DFT results

compound	case	method	Wiberg bond index of the Ti–N bond to the leaving group	partial charge on the central Ti from IAO population analysis [e]	q$_{IAO}$(leaving N) [e]
fourth transition state in the aqueous cleavage of the Ti-N bond of Ti(OOH)(OH)2-NHTi(OH)3 (a cluster model of titanium nitride in peroxide) by HO2⁻ (keeping its O-O bond)	3 further explicit waters, etchant at 1 mol/L, a path on which the metal first binds the new group; at this point: Ti-N breaks	ωB97M-V/SMD//B3LYP-D4	0.06	1.43	-0.96